First-principles data

formula	method	remark	migration energy of the substitutional tungsten–molybdenum vacancy complex along [-111] [eV]	migration energy of the substitutional tungsten–molybdenum vacancy complex along [2-57] [eV]	energy barrier for W interstitial or interstitialcy migration along [-111] [eV]	energy barrier for W interstitial or interstitialcy migration along [2-57] [eV]
W diffusion along the Σ13 (431)[-111] symmetric tilt grain boundary in bcc Mo	RPBE	the same calculation in r2SCAN missed its lab check	1.07	1.07	1.25	1.25